First-principles data

When C1 Si7 in No. 115 (under biaxial strain of -0.5% in the (001) plane) is calculated with GGA-PBEsol, the density of states N(E) averaged over approximately E_F ± 0.2 eV is 0.061 states/eV per atom, the strain-induced change in total energy is 0.541 meV atom⁻¹ and the avg. in-plane stress (+ = tension) is -0.967 GPa.

When Co1 Mg2 Sc2 in No. 139 is calculated with PBEsol+SOC, the density of states N(E) averaged over approximately E_F ± 0.4 eV is 0.640 states/eV per atom, the highest spin magnetic moment among all atomic sites is 0.790 μ_B and the highest atom-resolved orbital moment m_L in absolute value is 0.042 μ_B.